Zn0.1875Mg0.8125S/Ge on Ge(110) was studied in HSE06 + spin-orbit coupling (remark: this method failed a lab check: barrier for electrons), where its conduction band offset (Ge relative to Zn0.1875Mg0.8125S) equals -0.414 eV.

the Hf5Si3/AlN(000-1) interface was studied in r2SCAN with HSE06 band edges (remark: this method failed its lab check), where its ΦBn equals 2.47 eV and its ΦBp equals 3.14 eV.

the Ta2Si/α-Ga2O3(0001) interface was studied in r2SCAN with HSE06 band edges (remark: this method failed its lab check), where its ΦBn equals 0.34 eV and its ΦBp equals 4.28 eV.

Within r2SCAN with HSE06 band edges, the ScNi2Ga/Si(110) interface (remark: this method failed its lab check) is found to have a ΦBn of 0.36 eV and a ΦBp of 0.76 eV.

Within r2SCAN with hybrid band edges, amorphous Al0.9Si0.1O0.94N0.4 on GaN (remark: a learned potential made the glass) is found to have a hole tunneling barrier of 0.212 eV.

Within r2SCAN meta-GGA, the LaSi/Si(001) interface is found to have an interface energy E_int of 0.63 J m-2.

Im-3m Nb(110) on P63/mmc BaNiO3(11-20) was studied in r2SCAN+rVV10, where its shortest nearest-neighbor distance across the interface equals 2.04 Å and its interface dipole equals 0.37 eV.

SiO2(amorphous)/HfO2(largely crystalline) with a layer of 75% Pb–25% Th mixed oxide was studied in r2SCAN with HSE06's opening (remark: a learned potential made the glass), where its calculated energy gap of the slab equals 4.058 eV.

a CsN3(110)/SiC2N4(111) junction was studied in r2SCAN+rVV10 with HSE06 band edges, where its valence band offset (CsN3 relative to SiC2N4) equals 0.15 eV and its conduction band offset (CsN3 relative to SiC2N4) equals -0.01 eV.

Within HSE06 + spin-orbit coupling, AlAs0.5625P0.4375/Ge on Ge(110) is found to have a valence band offset (AlAs0.5625P0.4375 relative to Ge) of -1.398 eV, a calculated bandgap of AlAs0.5625P0.4375 of 1.990 eV and a calculated bandgap of Ge of 0.716 eV.

a-Mg0.9Hf0.1O1.1 on a GaN substrate was studied in dielectric-dependent PBE0 (remark: a learned potential made the glass), where its calculated band gap of the dielectric equals 5.853 eV.

Within HSE06 + spin-orbit coupling, Hg0.6875Zn0.3125S0.375Te0.625/Zn0.0625Cd0.5625Mg0.375S0.375Te0.625, coherently strained to (001)-oriented ZnTe is found to have a conduction band offset (Zn0.0625Cd0.5625Mg0.375S0.375Te0.625 relative to Hg0.6875Zn0.3125S0.375Te0.625) of 0.967 eV, a valence band offset (Hg0.6875Zn0.3125S0.375Te0.625 relative to Zn0.0625Cd0.5625Mg0.375S0.375Te0.625) of 0.389 eV, a calculated bandgap of Hg0.6875Zn0.3125S0.375Te0.625 of 0.358 eV and a calculated bandgap of Zn0.0625Cd0.5625Mg0.375S0.375Te0.625 of 1.715 eV.